DFT results

r2SCAN+rVV10 predicts that the (01-12) surface of PdAu (R-3m) has a work function φ of 5.40 eV.

r2SCAN+rVV10 predicts that Sr3Ag4Sn4 (Immm, #71) has a ρ of 6.48 g/cm3, a cohesive energy Ec of 3.41 eV/atom and a density of states at the Fermi level of 0.404 per eV per atom.

DFT-r2SCAN gives Sc2Mg2Zr (I4/mmm, #139) a particle elongation (Gibbs–Wulff construction) of 1, a flatness of the crystal's equilibrium form of 1.4, an area fraction of the dominant facet family in the Wulff shape of 32.5 %, an average surface energy γ_avg of the Wulff particle of 1.10 J/m^2, a formation energy E_f of 5 nm NPs of 0.169 eV/atom and an ECS sphericity of 0.91.

DFT-r2SCAN predicts that Ta4BTe8 (Pbam, #55) has a bulk elastic modulus of 23 GPa.

r2SCAN+rVV10 predicts that Sr3Au11 (Immm) has a shear modulus G of 22 GPa and a Young modulus of 62 GPa.

RPA on RPBE's orbitals, for r2SCAN's lowest face gives Sr2IrAl (Amm2, #38) a surface energy γ (RPA) of 0.47 J/m^2.

DFT-HSE06 predicts that ZnGa8V7O24 (P-3m1) has a V/N of 10.3 Å³/atom.

DFT-r2SCAN predicts that CdAlSbTe (R3m, #160) has a heat of formation of -0.40 eV/atom.

r2SCAN+U+rVV10 predicts that SrFe2(P2O7)2 (P-1, #2) has a calculated energy band gap of 2.82 eV.

r2SCAN+rVV10, against HSE06's band edges gives the point defect H_i in Hg3SeS2 (Cc, #9) an E_f(H_i⁺, EF = E_VBM) of 0.34 eV.

r2SCAN+U gives the neutral point defect Vac_O in Li5Ni3Sn2O10 (P1, #1) (oxygen-rich environment) a formation energy of 2.22 eV.

r2SCANh predicts that bismuth scandate (R3c, #161) has a heat of formation of -2.54 eV/atom.